DFT-r2SCAN run on CuMnS2 [Cm] finished: theoretical density = 4.42 g/cm^3, energy above the lowest-energy combination of other phases = 0 meV per atom, energy of cohesion = 3.97 eV/atom, DOS(E_F) = 0.23 per eV per atom
DFT-r2SCAN run on Sr2Hf6N9 [P-31m] finished: shear modulus = 111 GPa, Young's modulus of elasticity = 274 GPa
HSEsol run on LiLuY2Al2Hf2O12 [I-42d] finished: calculated VBM–CBM gap = 6.49 eV
PET-MAD run on Pd4Se [P-421c], (112) surface finished: adsorption energy of intact CH4 from a machine-learned potential, with geometries optimized by the same potential = -0.33 eV